Q: What does PBEsol on rescaled r2SCAN geometries give for nitrogen trapped by the carbon vacancy in trigonal C1 W2 in P-31m (lowest-energy V_C site, N neighbors: 6 W, incl. E_f(V_C), μ_N from N2(g), μ_C from pure C) (remark: not checked against measurements)?
A: The energy of solution ΔE_sol (ZPE not included) is -0.34 eV and the E_sol incl. r2SCAN ZPE is -0.32 eV.

Task: estimate the optB86b-vdW on r2SCAN geometries result for the Rh_Ti defect in hexagonal B2 Ti1 in P6/mmm (chemical potentials bounded by the elemental phases or spontaneous vacancy formation, competing compounds not considered) (remark: not checked against measurements; may not be converged with the cell's size).
Answer: defect formation energy of dissolved Rh, Ti-rich chemical potentials, bulk Rh reference 4.51 eV and defect formation energy of dissolved Rh, B-rich chemical potentials, bulk Rh reference 1.22 eV

Q: What does PBEsol on r2SCAN geometries give for W-site vanadium in tetragonal Si2 W1 in I4/mmm (remark: not checked against measurements; may not be converged with the cell's size)?
A: The solution energy of V relative to bulk V and bulk W is -0.45 eV.

Task: estimate the DD-PBE0 on r2SCAN geometries result for amorphous CaMgSi2O6 with one added Rh atom (q = 0, ensemble mean over amorphous models, lowest-energy site in each) (remark: not checked against measurements; a learned potential made the glass).
Answer: solution energy relative to an isolated Rh atom -1.51 eV

Task: estimate the RPBE on r2SCAN geometries result for the Rh_Ta defect in hexagonal N1 Ta1 in P-6m2 (remark: not checked against measurements).
Answer: solution energy of Rh relative to bulk Rh and bulk Ta 3.35 eV

Task: estimate the optB86b-vdW on r2SCAN geometries result for the Cd_C defect in cubic C1 Ta1 in Fm-3m (remark: not checked against measurements).
Answer: Cd impurity formation energy, referenced to bulk Cd and diamond 7.27 eV

Task: estimate the optB86b-vdW on r2SCAN geometries result for the Zr_Al defect in cubic Al2 Pt1 in Fm-3m (remark: not checked against measurements).
Answer: solution energy of Zr relative to bulk Zr and bulk Al 0.52 eV

Q: What does r2SCAN+rVV10 give for one N2 molecule in SnO2 glass (deepest energy well in a single cell, centered 1.36 Å from the closest atom of the undisturbed matrix, with a closest contact of 2.38 Å between N and O) (remark: not checked against measurements; a learned potential made the glass; bonds of the glass change; for the intact gas, which may also react with the glass)?
A: The binding energy of the dissolved species in the host (free gas as zero, negative if bound) is 1.52 eV and the change in zero-point energy on dissolution is 0.07 eV.

Task: estimate the RPBE on r2SCAN geometries result for the Nb_Si defect in hexagonal C2 Si1 Ti3 in P6_3/mmc (remark: not checked against measurements).
Answer: solution energy of Nb relative to bulk Nb and bulk Si 1.56 eV

Task: estimate the optB86b-vdW on r2SCAN geometries result for the Mg_V defect in hexagonal N1 V1 in P-6m2 (remark: not checked against measurements; a structure wasn't relaxed in its final electronic state).
Answer: solution energy of Mg relative to bulk Mg and bulk V 3.16 eV

Task: estimate the DFT-r2SCAN result for Mg on Nb's site in Nb2N in P-31m (rich limits set by the pure elements or spontaneous vacancies, ignoring other compounds) (remark: not checked against measurements).
Answer: defect formation energy of dissolved Mg, Nb-rich chemical potentials, bulk Mg reference 1.14 eV and defect formation energy of dissolved Mg, N-rich chemical potentials, bulk Mg reference -0.44 eV

Q: What does optB86b-vdW on r2SCAN geometries give for the Ni_Si defect in hexagonal Nb1 Si2 in P6_222 (chemical potentials bounded by the elemental phases or spontaneous vacancy formation, competing compounds not considered) (remark: not checked against measurements)?
A: The defect formation energy of dissolved Ni, Nb-rich chemical potentials, bulk Ni reference is 0.07 eV and the defect formation energy of dissolved Ni, Si-rich chemical potentials, bulk Ni reference is 0.87 eV.

Q: What does r2SCAN+rVV10 on rescaled r2SCAN geometries give for carbon trapped by the titanium vacancy in tetragonal Al1 N2 Ti1 in I4_1/amd (C next to 1 N, one Al atom moved from its own site to a site of Ti, host N displaced off the lattice sites, including the vacancy's formation, C taken from CH4 with release of H2, removed Ti referred to the pure element) (remark: not checked against measurements; a site further from the vacancy may bind it more)?
A: The energy of solution ΔE_sol (ZPE not included) is 8.32 eV and the E_sol incl. r2SCAN ZPE is 7.80 eV.

Q: What does DFT-r2SCAN give for the In_Ti defect in cubic N1 Ti1 in Fm-3m (remark: not checked against measurements)?
A: The solution energy of In relative to bulk In and bulk Ti is 5.99 eV.

Q: What does RPBE on r2SCAN geometries give for amorphous WSi2 with one added Y atom (starting positions at the largest voids, after relaxation, mean over sites) (remark: not checked against measurements; a learned potential made the glass)?
A: The formation energy in the Y-rich limit (bulk Y reference) is -1.06 eV.

Q: What does PBEsol on r2SCAN geometries give for interstitial V in ZrB2 in P6/mmm (remark: not checked against measurements; may not be converged with the cell's size)?
A: The V defect formation energy (reference: elemental bulk V) is 10.08 eV.